Simulation summary

Zn4HgTe5 (Cmc21, no. 36); r²SCAN+rVV10; E_form -0.45 eV/atom